Relaxed structures from a DFT study of aniline adsorbed on Si(111), with one OH on each top Si atom

They can include metastable forms and reference structures, such as a clean host or a free molecule. Learned potentials proposed many of the starting structures, and made any amorphous part.

A slab (C6H25NO9Si54), relaxed in r2SCAN+rVV10 with the first 27 atoms held:
95
Lattice="11.531 0 0 -5.7655 9.9862 0 0 0 32" pbc="T T F"
H 1.922 1.11 5
H 5.765 1.11 5
H 9.609 1.11 5
H 0 4.439 5
H 3.844 4.439 5
H 7.687 4.439 5
H -1.922 7.768 5
H 1.922 7.768 5
H 5.765 7.768 5
Si 1.922 1.11 6.495
Si 5.766 1.11 6.495
Si 9.609 1.11 6.495
Si 0 4.438 6.495
Si 3.844 4.438 6.495
Si 7.687 4.438 6.495
Si -1.922 7.767 6.495
Si 1.922 7.767 6.495
Si 5.766 7.767 6.495
Si 0 0 7.28
Si 3.844 0 7.28
Si 7.687 0 7.28
Si -1.922 3.329 7.28
Si 1.922 3.329 7.28
Si 5.766 3.329 7.28
Si -3.844 6.657 7.28
Si 0 6.657 7.28
Si 3.844 6.657 7.28
Si -0.005 0.009 9.623
Si 3.855 0.005 9.617
Si -1.917 3.338 9.626
Si 1.922 3.332 9.632
Si 5.752 3.349 9.634
Si -0.001 6.649 9.638
Si 7.687 6.642 9.635
Si 3.856 6.655 9.64
Si 1.918 9.973 9.612
Si 7.68 2.213 10.337
Si 0 2.225 10.422
Si 3.84 2.216 10.418
Si 1.931 5.55 10.426
Si -3.836 8.876 10.352
Si 0 8.87 10.412
Si 3.842 8.881 10.406
Si -1.923 5.547 10.454
Si 5.771 5.557 10.489
Si 7.671 2.175 12.652
Si -3.818 8.854 12.678
Si -0.009 2.2 12.78
Si 3.845 2.193 12.773
Si -1.918 5.512 12.829
Si 1.953 5.52 12.784
Si 0.004 8.844 12.767
Si 3.834 8.872 12.756
Si 5.782 5.545 12.887
Si 1.914 1.055 13.508
Si 5.781 1.079 13.519
Si 9.569 1.107 13.522
Si -1.929 7.75 13.544
Si 1.93 7.737 13.548
Si 5.79 7.828 13.523
Si 7.701 4.326 13.552
Si 0.035 4.413 13.568
Si 3.856 4.385 13.608
O 1.859 0.804 15.172
O 5.86 1.015 15.187
O 9.456 1.093 15.186
O 7.735 3.877 15.163
O 3.822 4.187 15.246
O 0.089 4.324 15.236
O 1.926 7.662 15.221
O -1.977 7.758 15.215
O 5.861 8.067 15.189
H 6.204 8.94 15.429
H 6.02 1.869 15.608
H 9.113 1.919 15.552
H -1.978 8.638 15.608
H 1.804 1.609 15.701
H 0.396 5.13 15.667
H 1.874 8.523 15.652
H 7.775 4.569 15.843
H 4.217 4.894 15.819
H 5.021 6.931 16.529
H 7.368 6.921 16.609
N 4.882 6.045 17.009
C 7.302 6.077 17.284
H -2.114 5.944 17.538
C 6.048 5.542 17.607
H 4.081 6.071 17.624
C -3.072 5.52 17.818
C 5.982 4.448 18.473
H 5.016 4.017 18.715
C 8.39 4.429 18.678
C 7.144 3.903 19.003
H -2.239 3.993 19.087
H 7.073 3.052 19.67

A slab (C6H25NO9Si54), relaxed in r2SCAN+rVV10 with the first 27 atoms held:
95
Lattice="11.531 0 0 -5.7655 9.9862 0 0 0 32" pbc="T T F"
H 1.922 1.11 5
H 5.765 1.11 5
H 9.609 1.11 5
H 0 4.439 5
H 3.844 4.439 5
H 7.687 4.439 5
H -1.922 7.768 5
H 1.922 7.768 5
H 5.765 7.768 5
Si 1.922 1.11 6.495
Si 5.766 1.11 6.495
Si 9.609 1.11 6.495
Si 0 4.438 6.495
Si 3.844 4.438 6.495
Si 7.687 4.438 6.495
Si -1.922 7.767 6.495
Si 1.922 7.767 6.495
Si 5.766 7.767 6.495
Si 0 0 7.28
Si 3.844 0 7.28
Si 7.687 0 7.28
Si -1.922 3.329 7.28
Si 1.922 3.329 7.28
Si 5.766 3.329 7.28
Si -3.844 6.657 7.28
Si 0 6.657 7.28
Si 3.844 6.657 7.28
Si -0.001 0.007 9.627
Si 3.858 0.02 9.634
Si 7.691 0.004 9.632
Si 1.927 3.314 9.633
Si 5.758 3.327 9.64
Si 9.612 3.321 9.637
Si -3.837 6.647 9.614
Si -0.009 6.66 9.616
Si 3.851 6.666 9.623
Si -3.833 8.872 10.349
Si 0.005 2.218 10.446
Si 7.682 2.221 10.431
Si -1.919 5.541 10.414
Si 1.918 5.547 10.354
Si 5.771 5.552 10.405
Si 0.007 8.873 10.41
Si 3.848 8.881 10.423
Si 3.843 2.229 10.487
Si 1.899 5.524 12.681
Si -3.82 8.838 12.67
Si 0.005 2.183 12.817
Si 7.667 2.19 12.79
Si -1.922 5.514 12.77
Si 5.777 5.543 12.756
Si 0.006 8.844 12.761
Si 3.859 8.855 12.783
Si 3.84 2.215 12.883
Si 0.012 4.415 13.543
Si 3.823 4.496 13.523
Si -1.924 7.735 13.522
Si 1.935 7.711 13.508
Si 5.812 7.762 13.527
Si 1.919 1.01 13.558
Si 5.765 1.046 13.599
Si 9.591 1.083 13.566
Si 7.682 4.409 13.551
O 1.877 0.596 15.176
O 5.788 0.824 15.235
O 9.557 0.993 15.234
O 7.68 4.349 15.226
O 0.064 4.399 15.215
O 3.75 4.727 15.19
O 1.978 7.47 15.172
O -1.976 7.664 15.19
O 5.918 7.735 15.192
H 3.409 5.6 15.433
H 7.746 5.215 15.645
H 0.07 5.274 15.62
H -2.049 8.523 15.625
H 6.253 8.559 15.569
H 9.37 1.829 15.674
H 2.018 8.277 15.697
H 5.498 1.583 15.806
H 1.912 1.29 15.852
H 4.73 3.657 16.494
H 2.396 3.56 16.762
N 4.939 2.783 16.97
C 2.543 2.7 17.405
H 5.776 2.849 17.532
C 3.838 2.216 17.628
H 0.459 2.464 17.809
C 1.452 2.076 18.002
C 4.013 1.102 18.454
H 5.012 0.71 18.614
C 1.629 0.967 18.822
C 2.917 0.49 19.044
H 0.777 0.481 19.279
H -2.695 9.61 19.678

A slab (C6H25NO9Si54), relaxed in r2SCAN+rVV10 with the first 27 atoms held:
95
Lattice="11.531 0 0 -5.7655 9.9862 0 0 0 32" pbc="T T F"
H 1.922 1.11 5
H 5.765 1.11 5
H 9.609 1.11 5
H 0 4.439 5
H 3.844 4.439 5
H 7.687 4.439 5
H -1.922 7.768 5
H 1.922 7.768 5
H 5.765 7.768 5
Si 1.922 1.11 6.495
Si 5.766 1.11 6.495
Si 9.609 1.11 6.495
Si 0 4.438 6.495
Si 3.844 4.438 6.495
Si 7.687 4.438 6.495
Si -1.922 7.767 6.495
Si 1.922 7.767 6.495
Si 5.766 7.767 6.495
Si 0 0 7.28
Si 3.844 0 7.28
Si 7.687 0 7.28
Si -1.922 3.329 7.28
Si 1.922 3.329 7.28
Si 5.766 3.329 7.28
Si -3.844 6.657 7.28
Si 0 6.657 7.28
Si 3.844 6.657 7.28
Si -0.001 0.007 9.631
Si 3.851 0.003 9.621
Si -1.911 3.332 9.625
Si 1.925 3.323 9.627
Si 5.752 3.344 9.637
Si 7.676 6.636 9.643
Si -0.01 6.666 9.622
Si 3.872 6.663 9.638
Si 1.927 9.968 9.616
Si 7.683 2.209 10.332
Si 1.928 5.56 10.346
Si 0.005 2.224 10.434
Si 3.842 2.213 10.429
Si -1.918 5.546 10.433
Si -3.836 8.869 10.368
Si 0.002 8.881 10.419
Si 3.851 8.882 10.436
Si 5.764 5.542 10.523
Si 7.682 2.183 12.645
Si 1.922 5.565 12.667
Si -3.822 8.841 12.698
Si -0.001 2.209 12.8
Si 3.841 2.197 12.792
Si -1.916 5.527 12.798
Si 0.007 8.875 12.776
Si 3.857 8.879 12.8
Si 5.76 5.525 12.944
Si 1.916 1.043 13.524
Si 5.795 1.111 13.542
Si 9.572 1.124 13.547
Si 7.725 4.331 13.542
Si 0.051 4.447 13.525
Si 1.929 7.744 13.533
Si -1.913 7.751 13.541
Si 3.754 4.416 13.564
Si 5.804 7.802 13.584
O 7.88 3.862 15.128
O 1.864 0.774 15.184
O 5.888 1.057 15.204
O 9.449 1.129 15.206
O 0.252 4.449 15.197
O 3.462 4.36 15.219
O 1.898 7.546 15.19
O -1.931 7.672 15.209
O 5.923 7.972 15.245
H 2.536 4.542 15.438
H 6.275 8.83 15.518
H 6.222 1.853 15.642
H 9.094 1.952 15.574
H 0.033 5.287 15.623
H 1.771 1.557 15.738
H 1.994 8.353 15.707
H -1.929 8.522 15.662
H 7.88 4.501 15.862
H 4.529 5.272 16.661
H 5.567 6.595 16.714
N 5.294 5.723 17.147
H 5.072 3.133 17.636
C 6.307 4.895 17.555
H 7.809 6.441 17.593
C 6.073 3.527 17.787
C 7.608 5.388 17.765
C 7.101 2.694 18.198
C 8.627 4.54 18.188
H -1.91 4.946 18.342
H 6.894 1.642 18.365
C 8.39 3.186 18.398
H 9.188 2.529 18.72

A slab (C6H25NO9Si54), relaxed in r2SCAN+rVV10 with the first 27 atoms held:
95
Lattice="11.531 0 0 -5.7655 9.9862 0 0 0 32" pbc="T T F"
H 1.922 1.11 5
H 5.765 1.11 5
H 9.609 1.11 5
H 0 4.439 5
H 3.844 4.439 5
H 7.687 4.439 5
H -1.922 7.768 5
H 1.922 7.768 5
H 5.765 7.768 5
Si 1.922 1.11 6.495
Si 5.766 1.11 6.495
Si 9.609 1.11 6.495
Si 0 4.438 6.495
Si 3.844 4.438 6.495
Si 7.687 4.438 6.495
Si -1.922 7.767 6.495
Si 1.922 7.767 6.495
Si 5.766 7.767 6.495
Si 0 0 7.28
Si 3.844 0 7.28
Si 7.687 0 7.28
Si -1.922 3.329 7.28
Si 1.922 3.329 7.28
Si 5.766 3.329 7.28
Si -3.844 6.657 7.28
Si 0 6.657 7.28
Si 3.844 6.657 7.28
Si -1.925 3.335 9.63
Si 1.92 3.32 9.612
Si 5.767 3.335 9.629
Si -0.005 6.668 9.629
Si 3.849 6.667 9.63
Si 7.687 6.654 9.629
Si -1.912 9.981 9.629
Si 1.921 9.984 9.637
Si 5.754 9.982 9.63
Si -0.001 2.218 10.399
Si 3.843 2.218 10.393
Si 7.687 2.22 10.416
Si 1.923 5.54 10.361
Si -1.919 5.552 10.424
Si 5.764 5.552 10.427
Si -3.844 8.878 10.39
Si 0.006 8.879 10.454
Si 3.837 8.879 10.454
Si 0.004 2.194 12.748
Si 3.833 2.194 12.739
Si 1.922 5.5 12.687
Si -3.846 8.846 12.732
Si 7.684 2.2 12.771
Si -1.915 5.528 12.783
Si 5.761 5.526 12.787
Si 0.013 8.846 12.828
Si 3.826 8.846 12.829
Si 1.92 1.064 13.52
Si 5.747 1.102 13.541
Si 9.618 1.1 13.546
Si 0.022 4.407 13.525
Si 3.824 4.403 13.522
Si 7.691 4.412 13.553
Si -1.939 7.746 13.553
Si 1.92 7.655 13.574
Si 5.778 7.745 13.555
O 1.926 0.916 15.189
O 5.67 1.131 15.222
O 9.679 1.125 15.228
O 0.087 4.309 15.191
O 3.763 4.286 15.188
O 7.701 4.284 15.217
O 1.916 7.319 15.19
O -2.016 7.67 15.221
O 5.849 7.67 15.223
H 5.52 2.01 15.591
H 9.799 2.008 15.6
H 0.309 5.137 15.635
H 3.576 5.115 15.646
H 1.93 1.75 15.671
H 7.729 5.121 15.694
H -2.203 8.512 15.651
H 5.998 8.517 15.658
H 1.908 8.123 15.799
H 6.831 0.04 16.444
H 8.487 0.045 16.473
N 1.89 9.514 16.745
C 1.866 9.089 18.082
H -0.276 8.973 18.169
H 4.004 9.077 18.286
C 0.651 8.81 18.71
C 3.058 8.867 18.774
C 0.632 8.324 20.009
C 3.029 8.379 20.073
H -0.319 8.115 20.484
H 3.962 8.212 20.599
C 1.819 8.104 20.699
H 1.799 7.724 21.712

A slab (H18O9Si54), relaxed in r2SCAN+rVV10 with the first 27 atoms held:
81
Lattice="11.531 0 0 -5.7655 9.9862 0 0 0 28" pbc="T T F"
H 1.922 1.11 5
H 5.765 1.11 5
H 9.609 1.11 5
H 0 4.439 5
H 3.844 4.439 5
H 7.687 4.439 5
H -1.922 7.768 5
H 1.922 7.768 5
H 5.765 7.768 5
Si 1.922 1.11 6.495
Si 5.766 1.11 6.495
Si 9.609 1.11 6.495
Si 0 4.438 6.495
Si 3.844 4.438 6.495
Si 7.687 4.438 6.495
Si -1.922 7.767 6.495
Si 1.922 7.767 6.495
Si 5.766 7.767 6.495
Si 0 0 7.28
Si 3.844 0 7.28
Si 7.687 0 7.28
Si -1.922 3.329 7.28
Si 1.922 3.329 7.28
Si 5.766 3.329 7.28
Si -3.844 6.657 7.28
Si 0 6.657 7.28
Si 3.844 6.657 7.28
Si 0.001 0.001 9.628
Si 3.843 0 9.628
Si 7.687 0.001 9.628
Si -1.921 3.329 9.628
Si 1.923 3.33 9.628
Si 5.767 3.329 9.628
Si -3.843 6.659 9.628
Si 0.001 6.658 9.629
Si 3.844 6.658 9.628
Si 0.002 2.219 10.413
Si 3.845 2.219 10.412
Si 7.689 2.219 10.414
Si -1.921 5.548 10.413
Si 1.923 5.548 10.416
Si 5.767 5.548 10.412
Si -3.844 8.877 10.415
Si 0 8.877 10.413
Si 3.844 8.877 10.411
Si 0.004 2.191 12.766
Si 3.848 2.19 12.765
Si 7.692 2.19 12.768
Si -1.923 5.52 12.766
Si 1.921 5.52 12.771
Si 5.765 5.519 12.765
Si -3.846 8.848 12.77
Si -0.002 8.848 12.767
Si 3.841 8.848 12.763
Si 1.927 1.076 13.544
Si 5.77 1.074 13.543
Si 9.616 1.073 13.542
Si -0.001 4.402 13.543
Si 3.845 4.402 13.543
Si 7.687 4.404 13.543
Si -1.923 7.732 13.543
Si 1.92 7.733 13.543
Si 5.761 7.731 13.542
O 1.934 0.965 15.211
O 5.774 0.959 15.21
O 9.624 0.952 15.209
O -0.008 4.283 15.21
O 3.849 4.284 15.21
O 7.683 4.29 15.21
O -1.925 7.613 15.21
O 1.919 7.624 15.21
O 5.749 7.612 15.209
H 1.969 1.808 15.677
H 5.799 1.8 15.678
H 9.664 1.792 15.679
H -0.015 5.124 15.681
H 3.863 5.125 15.68
H 7.684 5.132 15.678
H -1.937 8.454 15.68
H 1.904 8.467 15.675
H 5.713 8.452 15.678
